Simulation summary

## cubic Se1 Te1 Th1 (P213)
DFT-r2SCAN results
ΔE_f: -1.67 eV/atom

## tetragonal C4 Ta3 Y1 (P4/mmm)
DFT-r2SCAN results
density: 11.73 g/cm³
cohesive energy (E_coh): 7.84 eV/atom
density of states at the Fermi energy: 0.22 per eV per atom

## tetragonal Cs1 Mn1 N1 (P4/nmm)
DFT-r2SCAN results
highest magnetic moment on any atom: 3.27 μB
net magnetization: 0.00 T
absolute spin polarisation at the Fermi level: 0.0 %
energy gain of the FM state over the most stable alternative spin configuration: -345 meV per magnetic atom

## orthorhombic Cd2 Pd1 Sr1 (Cmcm)
DFT-r2SCAN results
density: 7.22 g/cm³
formation energy with respect to competing phases: -23 meV/atom
cohesive energy (E_coh): 2.53 eV/atom
density of states at the Fermi energy: 0.55 per eV per atom

## hexagonal Ba3 Mn1 Se5 (P63/m)
r2SCAN with spin-orbit coupling in second variation results
magnetocrystalline anisotropy constant K (r2SCAN): -0.07 MJ/m³
magnetocrystalline anisotropy energy per magnetic atom (r2SCAN): -0.117 meV
r2SCAN m_orb at the site with the largest local moment: 0.009 μB

## Na2BeF4 (I-42m)
r2SCAN+rVV10 results
density: 2.11 g/cm³
cohesive energy (E_coh): 4.59 eV/atom
experiment: Na2BeF4 (orthorhombic, Pnma): density 2.47 g/cm³ (298 K)

## tetragonal B1 F4 Li1 (I-42m)
r2SCAN0 results
ΔE_f: -3.24 eV/atom
experiment: B1 F4 Li1 (P3121): formation enthalpy -1876 kJ/mol (298 K)

## triclinic Re2 S1 Te3 (P-1)
r2SCAN+rVV10 results
calculated band-gap energy: 0.55 eV

## tetragonal MnV2O4 (I41/a), double counting: following, kelvin: 600
PBEsol+DMFT at 600 K results
magnetic-ion share of the DOS at whichever edge of that gap has the smaller share: 86 %

## monoclinic Co2 Na3 O5 (C2/m)
r2SCAN+U results
calculated minimum vertical gap between the valence and conduction bands: 1.44 eV

## monoclinic Co1 S1 Zr2 (P21/m), spin polarisation off
DFT-r2SCAN results
density: 7.00 g/cm³
cohesive energy (E_coh): 5.72 eV/atom
density of states at the Fermi energy: 0.495 per eV per atom

## tetragonal In1 K2 Li3 Te4 (P42/nnm)
HSEsol results
calculated band-gap energy: 2.20 eV

## triclinic Mo1 Sm1 Te5 (P-1)
DFT-r2SCAN results
remark: 4f moments left out
net spin moment: 0.00 μ_B/atom

## orthorhombic Al1 Fe1 Li2 O4 (Pmn21)
DFT-r2SCAN results
net spin moment: 0.00 μ_B/atom

## La3Pt4Si4 (Immm)
DFT-r2SCAN results
density: 9.68 g/cm³
formation energy with respect to competing phases: 21 meV/atom
cohesive energy (E_coh): 6.04 eV/atom
density of states at the Fermi energy: 0.59 per eV per atom

## trigonal C1 In1 Nb2 Te2 (P-3m1)
DFT-r2SCAN results
ΔE_f: -0.46 eV/atom

## Fe3Co8Be2Si3 (Pm-3m)
DFT-r2SCAN results
ΔE_f: -0.37 eV/atom

## rhombohedral Ni12 Si6 Sr1 (R-3m)
DFT-PBE results
net spin moment: 0.00 μ_B/atom

## SrSnS2 (Pc)
vdW-DF-cx results
V/N: 26.1 Å³ per atom

## Na3GaGeO5 (P21/c)
r2SCANh results
ΔE_f: -2.00 eV/atom

## CrIr3ZnGa (P4/nmm)
DFT-r2SCAN results
K_0: 245 GPa

## trigonal F1 Ga3 O4 (P-3)
r2SCAN+rVV10 results
K_0: 121 GPa

## trigonal C7 Hf8 (P-3m1), spin polarisation off
DFT-r2SCAN results
ΔE_f: -1.02 eV/atom

## tetragonal Pb2 Sm1 Sn1 (P4/mmm)
DFT (LDA) results
density: 10.73 g/cm³
density of states at the Fermi energy: 0.58 per eV per atom